First-principles data

[r²SCAN] CaZrIr2 (No. 123): directionally averaged bare plasma frequency = 5.303 eV, unscreened plasma energy in the basal plane = 4.977 eV, bare c-axis plasma frequency ωp,c = 5.901 eV, bulk resistivity × MFP, directional mean = 14.68 10⁻¹⁶ Ω m², resistivity–mean free path product in the basal plane = 17.25 10⁻¹⁶ Ω m², product of resistivity and electron mean free path along the c direction = 11.31 10⁻¹⁶ Ω m²
[rVV10] Cu2Ag3 (C2/m): average DOS within approximately ±0.2 eV of the Fermi level = 0.277 states/eV per atom
[HSEsol] Hf4InGeN2 (No. 187), lattice fixed to that of Hf4InSnN2: average DOS within approximately ±0.2 eV of the Fermi level = 0.314 states/eV per atom
[PET-OMAD-S (machine-learned potential)] Ga5As4Sb (No. 160): V/N = 24 Å3/atom